GGA-PBE predicts that Sb8Se3Te (P3m1) (-3.6% biaxial strain in the (0001) plane) has an average DOS within approximately ±0.4 eV of the Fermi level of 0.414 states/eV per atom, a strain energy of 16.97 meV per atom and an average in-plane normal stress (+ tensile, − compressive) of -2.622 GPa.
PBE+D3(BJ) predicts that S2 Te2 V1 W1 (No. 156) (under biaxial strain of +3% in the (0001) plane) has a cell length a of 3.426 Å, a cell length c of 12.45 Å, a density of 7.268 g/cc, a nearest-neighbor distance averaged over all atoms of 2.511 Å, a shortest V–X distance (X in the first shell) of 2.368 Å and a d_max from V to its first coordination shell of 2.368 Å.